First-principles data

Tl3InTeSe3 [Cm], temperature: 600, bands: hse06, carriers: electrons, doping: 19 by r²SCAN's bands fitted to HSE06's (with spin-orbit coupling) -> electronic band gap used (HSE06 hybrid functional, spin-orbit effects included) 0.58 eV
Mg3CdSb8 [C222], temperature: 600, bands: hse06, carriers: holes, doping: 19 by r²SCAN's bands fitted to HSE06's (with spin-orbit coupling) -> electronic band gap used (HSE06 hybrid functional, spin-orbit effects included) 1.22 eV
CsCuO [Pnma], temperature: 600, bands: hse06, carriers: holes, doping: 19 by r²SCAN's bands fitted to HSE06's (with spin-orbit coupling) -> electronic band gap used (HSE06 hybrid functional, spin-orbit effects included) 2.31 eV
YRhTe [F-43m], temperature: 600, bands: hse06, carriers: holes, doping: 19 by r²SCAN's bands fitted to HSE06's (with spin-orbit coupling) -> electronic band gap used (HSE06 hybrid functional, spin-orbit effects included) 0.87 eV